crystal; system; functional; remark; ⁶⁷Zn quadrupolar coupling constant C_Q [MHz]
InGaZnO4 (amorphous, quench rate = 270 K/ps); "Zn atom (bonded to 4 O; 3.36 Å from the defect) at interstitial H (charge -1; as a hydroxyl; nearest metals Zn at 2.5 Å, In at 2.7 Å, Ga at 2.9 Å, In at 3.0 Å and In at 3.0 Å)"; HSE06 on r2SCAN geometries; "such values missed their lab check; a learned potential made the glass; it may ionize in a larger cell; metals trap two of the electrons, and in HSE06 such forms are almost never as stable as charge +1"; 18.0